Hf$_4$RuRh$_3$(100) slab (space group I4/mmm), 6.8 Å film; DFT-PBEsol; electron work function: 4.2 eV
CaPt$_2$AlSi(100) slab (space group P4/nmm), 12.4 Å film; DFT-r2SCAN; electron work function: 4.0 eV
Sc6Ga2N (space group Fm-3m), (111) surface, 10.0 Å film; HSEsol; electron work function: 3.9 eV
Ca$_4$AuSnN$_2$(110) slab (space group Amm2), 4.3 Å film; DFT (LDA); electron work function: 2.7 eV
Mg3YCu3, (0001) film, about 9 Å thick (on the ordered crystal's own axes), with Cd for the outermost Mg; HSE12s; electron work function: 3.8 eV
ScPtGe(001) slab (space group Pnma), 7.4 Å film; DFT-PBEsol; electron work function: 3.6 eV
Mg$_2$NbPd$_3$(110) slab (space group P4/mmm), 6.2 Å film; r2SCAN+D3(BJ)-ATM; electron work function: 4.1 eV
Ta$_2$Mo(10$\bar{1}$0) slab (space group P$\bar{3}$m1), 11.9 Å film; DFT-PBEsol; electron work function: 4.1 eV
GdPdBi, (110) surface slab, about 12 Å thick, with Y for the outermost Gd; DFT-PBEsol; electron work function: 3.7 eV
Zr$_2$V$_3$Pt(10$\bar{1}$0) slab (space group P6$_3$/mmc), 13.2 Å film; DFT-HSE06; electron work function: 3.5 eV
Sn$_3$TeSe$_3$(001) slab (space group P2$_1$/m), 11.6 Å film; SOGGA; electron work function: 4.5 eV
rhombohedral EuOF(0001) slab, 12.8 Å film; DFT-PBEsol; electron work function: 5.4 eV
Sc$_3$Ta$_2$NbC$_6$(010) slab (space group C2/m), 4.8 Å film; DFT-HSE06; electron work function: 4.0 eV
TaIr(100) slab (space group Pmma), 20.6 Å film; BLYP; electron work function: 3.6 eV
TiMoSe$_4$ (space group Cm), two-dimensional crystal, 4 layers; HSE06+D3(BJ); electron work function: 5.9 eV
Au$_4$Cu$_4$In(100) slab (space group I4/m), 4.0 Å film; HISS (remark: doubtful); electron work function: 4.8 eV
CaZrIr2 (space group P4/mmm), (110) surface, 6.8 Å film; DFT-PBEsol; electron work function: 3.9 eV
La$_5$AgIn$_4$(110) slab (space group P4/mmm), 5.2 Å film; DFT-r2SCAN; electron work function: 2.7 eV
PtNi3 (space group R-3m), (10-10) surface, 6.8 Å film; DFT-HSE06; electron work function: 4.6 eV
HfNb2Sn (space group P21/m), (010) surface, 7.2 Å film; HSE12s; electron work function: 3.8 eV
ScVSb, (001) film, about 13 Å thick (on the ordered crystal's own axes); DFT-PBEsol; electron work function: 3.8 eV
Pt$_8$Sn(001) slab (space group I4/mmm), 5.9 Å film; HSE12s; electron work function: 5.5 eV
RhTeBr (space group P3m1), two-dimensional crystal, 4 layers; MGGAC (remark: doubtful); electron work function: 4.2 eV
Ta$_8$Zn, (110) surface slab, about 14 Å thick; vdW-DF3-opt2; electron work function: 5.0 eV
Au$_3$Ag$_2$Sn$_2$(100) slab (space group C2/m), 9.9 Å film; DFT-PBEsol; electron work function: 4.3 eV
PdCu$_4$(010) slab (space group C2/m), 5.5 Å film; DFT (LDA) (remark: doubtful); electron work function: 5.0 eV
VMoO$_5$(010) slab (space group Cm), 9.3 Å film; BLYP; electron work function: 4.8 eV
MgCu$_5$(10$\bar{1}$0) slab (space group R32), 3.9 Å film; DFT-PBEsol; electron work function: 4.0 eV
BaCaZn(010) slab (space group C2/m), 4.4 Å film; DFT-HSE06; electron work function: 2.5 eV
V$_2$Ru(001) slab (space group Cmcm), 4.2 Å film; DFT-PBEsol; electron work function: 4.6 eV
Ti$_5$In$_4$(110) slab (space group I4/mmm), 7.1 Å film; DFT (LDA); electron work function: 4.5 eV
Ba$_2$Au$_6$AgZn(010) slab (space group C2/m), 6.9 Å film; HSE12s; electron work function: 3.8 eV